DFT results

c-[CCCH(O)CHCH]* + O* → c-[CCCCH(O)CH]* + OH* on Ru(10-15) / rev-vdW-DF2 / C-H distance in the transition state (breaking bond) 1.52 Å / H-O distance in the transition state (forming bond) 1.25 Å / magnitude of the transition state's imaginary frequency (rigid slab) 1740 cm-1 / net Bader charge on the adsorbate in the transition state -2.01 e / zero-point correction to the forward barrier -0.19 eV
c-silicon, C–Sb defect pair (C_i–Sb_Si), charge 0, Cs symmetry, local vibrational mode: the 2nd highest of 3, mainly a stretch of Si-C / r²SCAN / isotope shift of the harmonic wavenumber (¹³C in place of ¹²C at the defect's C) -26.0 cm-1 / isotope shift of the harmonic wavenumber (³⁰Si in place of ²⁸Si at a Si 1.77 Å from the defect's C) -5.6 cm-1
a-InGaZnO4, O atom (bonded to 2 In and 1 Zn; 3.18 Å from the defect) at an O vacancy holding one H (charge -1; as H on metal; the missing O was bonded to 1 In, 1 Ga and 1 Zn; nearest metals In at 1.8 Å, Zn at 1.9 Å, Ga at 2.1 Å, In at 2.7 Å and In at 3.5 Å) / r²SCAN (remark: not checked against measurements; a learned potential made the glass; it may ionize in a larger cell; metals trap two of the electrons, and in HSE06 such forms are almost never as stable as charge +1; without the cell's charged background, about 0.2 eV higher per unit of positive charge; with the core hole its sign may differ) / initial-state O 1s binding-energy shift (relative to its element's mean in the defect-free film) -0.63 eV / initial-state O 1s binding-energy shift (relative to the same atom without the defect) -0.17 eV
wurtzite AlN with Ca on 8.33% of the cation sites and Si on 8.33% of the cation sites, (0001) film at +3% biaxial strain, one quasi-random Al40Ca4Si4N48 cell / LDA (remark: not checked against measurements) / longitudinal sound speed along c at open circuit 9.68 km/s
gaseous tris(dimethylamino)silane (SiH(NMe2)3), N atom (bonded to 2 C and Si; one of 3 alike), isolated molecule / HSE06 ΔSCF on r²SCAN+rVV10 geometries / core-level N 1s binding energy (from the vacuum level, calibrated to one measured line) 403.79 eV / core-level N 1s binding-energy shift (relative to N bonded to 3 H in gaseous NH3) -1.73 eV
interstitially incorporated O2 molecule in amorphous indium-zinc oxide (In:Zn molar ratio of 1:1), at a site beside a void where it rests at charge -1 as a superoxide ion, with O bonded to Zn at 1.99 Å, Zn at 2.09 Å, and O bonded to Zn at 2.32 Å, In at 2.41 Å / HSE (remark: a learned potential made the glass; not checked against measurements, and a related check on crystals missed; one site in one model; includes a lasting rearrangement of the glass) / transition level below conduction band (-1/-2) 0.83 eV
cubic indium oxide, Ag-for-In substitution (AgIn), charge +2, on the In site with 6 O at 2.18 Å, atom: In with 6 O at 2.12 to 2.29 Å, 3.4 Å from the defect / PBEsol ΔSCF on r²SCAN geometries (remark: such values missed their lab check, which had only other elements) / core-level In 3d binding-energy shift (relative to the same site in the perfect crystal) 0.63 eV / core-level In 3d binding-energy shift (relative to the mean over In's sites in the perfect crystal) 0.64 eV
thermal ALD of Al3Sc on Al/Sc-terminated Al3Sc(111) from Sc(MeCp)3, then Al(CH3)3, then H2, doses: 10 Pa for 2 s then 100 Pa for 10 s then 100 Pa for 10 s, with 5 s purges / a mean-field microkinetic model on r²SCAN+rVV10//rev-vdW-DF2 (worse than guessing on published processes) (remark: this model missed its lab check; growth from the precursor alone may be false; the precursor already loosens a ligand as it lands; the model has no sink for the precursor's carbon, so any that stays limits growth; no growth of Al3Sc, with solid C favoured; that may be false, as this functional puts deposition too far uphill) / net Al growth per cycle (100 °C) 0.00 atoms/nm² / net Sc growth per cycle (100 °C) 0.00 atoms/nm²
TiN(111) with a complete O monolayer at the would-be N positions and 1/3 ML of H bound to O, F atom (in F2N; bonded to N; accepting an H bond from O) of reacted NF3 (split into F2N (on Ti) and F (on Ti)), areal coverage of 1.08 per square nanometer / RPBE ΔSCF on r²SCAN+rVV10 geometries (remark: not checked against measurements; an idealized termination; other products may be lower) / core-level F 1s binding-energy shift (relative to F bonded to N in gaseous NF3, after adding the adsorbate-free surface's work function) -4.90 eV
near-interface trivalent silicon (two N back bonds, one O back bond), Si4O5N2 on Si(001), 4.1 Å into the amorphous Si4O5N2 from interface 1, total charge 0, reaction: Si-H + HF → Si-F + H2 / RPBE (remark: one path at one site in one model; an end point may not be fully relaxed; more than one step, with one saddle converged; not checked against measurements) / energy of the transition state relative to the neutral passivated site alone and HF in the gas 1.18 eV
gaseous Ru(SiH3)Cl3 / ωB97X-D3(BJ) (remark: a species has a lower, rearranged form) / dipole moment 1.51 D
isolated bismuth adatom on an unsupported 2H-WS2 monolayer / r²SCAN+rVV10 (remark: such values missed their lab check) / transition level above valence band (+1/0) 0.44 eV / transition level below conduction band (+1/0) 1.54 eV / transition level relative to the vacuum level (+1/0) -5.52 eV
a-In-Zn-O (cation ratio In:Zn = 2:1), O atom (bonded to 4 In; 2.46 Å from the defect) at an O vacancy holding two H (charge +2; as one H on metal and a hydroxyl; the missing O was bonded to 4 In; nearest metals In at 2.1 Å, In at 2.2 Å, In at 2.7 Å, In at 3.1 Å and In at 3.5 Å) / r²SCAN (remark: not checked against measurements; a learned potential made the glass; without the cell's charged background, about 0.2 eV higher per unit of positive charge; with the core hole its sign may differ) / initial-state O 1s binding-energy shift (relative to its element's mean in the defect-free film) 0.71 eV / initial-state O 1s binding-energy shift (relative to the same atom without the defect) 0.46 eV
amorphous phase of In-Ga-Zn-O with 1:3:6 cation stoichiometry, In atom (with a share of the trapped electrons; neighbours O at 2.11, 2.24, 2.30 and 2.32 Å; nearest metal Zn at 2.89 Å; 1.76 Å from the defect) at an O vacancy (charge 0; the missing O was bonded to 1 In, 1 Ga and 1 Zn; nearest metals Ga at 1.7 Å, In at 1.8 Å, Zn at 2.5 Å, Zn at 3.3 Å and Zn at 3.5 Å) / r²SCAN (remark: not checked against measurements; a learned potential made the glass; with the core hole its sign may differ) / initial-state In 1s binding-energy shift (relative to its element's mean in the defect-free film) 0.38 eV / initial-state In 1s binding-energy shift (relative to the same atom without the defect) 0.47 eV
bare Mo(110) surface versus an amorphous Si3N4 surface with 4.3 NH2 per nm² and 4.3 NH per nm², initial uptake of dicarbonyl(methylcyclopentadienyl)(nitrosyl)molybdenum after the inhibitor acetylacetone (enol) (100 Pa; a layer with a one-molecule gap in each cell wherever it stays), under 10 Pa of precursor / transition-state theory on r²SCAN+rVV10 (no better than guessing on published processes) (remark: this method missed its lab check on sticking probabilities; first steps on ideal surfaces, not a film's selectivity; one patch of a glass that a learned potential made; the slab has a lower form; this approach missed its lab check on selectivity; uptake on Mo(110) may be too high) / log10 of the uptake rate on Mo(110) over that on Si3N4 (150 °C) 11.4 / log10 of the uptake rate on Mo(110) over that on Si3N4 (250 °C) 10.3 / log10 of the uptake rate on Mo(110) over that on Si3N4 (350 °C) 9.5
substitutional Zn at the Si site 1.4 Å below the Si-terminated (011) surface of MnP-type RhSi, unit cell with b < a < c / rev-vdW-DF2 / height of Zn above the clean surface's top atoms -1.43 Å / displacement of Zn from the lattice site 0.08 Å / distance from Zn to the nearest Rh 2.48 Å / distance from Zn to the nearest Si 2.53 Å / Bader charge of Zn 0.29 e / largest displacement of a host atom 0.16 Å